Computed values

When a 5-atom Sn nanocluster on the (101) face of α-cristobalite SiO2 carrying 2.4 Me3SiO groups/nm² and 2.4 OH groups/nm² (lowest-energy isomer identified, without surface reaction) is calculated with PBEsol (remark: the same calculation in r2SCAN+rVV10 missed its lab check; may include a change of the surface itself; includes a change of depth between the clusters; a cluster changed between flat and heaped in this method; the flat form isn't level), the energy to split into adsorbed clusters of 3 and 2 atoms is 4.27 eV.